Computed values

Compound & Space group & System & Method & Remark & net magnetic moment of the simulation cell (spin only) [μB] & Largest atomic spin magnetic moment [μB] \\
\hline
MgCdZn$_4$O$_6$ & P3m1, no. 156 & Mn on the Zn site (site 2 of 4), 25% Mn-doped & DFT (PBEsol) & doubtful: the moment doesn't fit the electron count, so bands are partly filled on this k-mesh & 4.827 & 4.264 \\
Li$_2$NbBiO$_6$ & R3, no. 146 & Hf on the Nb site, 1 out of 4 & DFT (r2SCAN) & - & 1 & 0.136 \\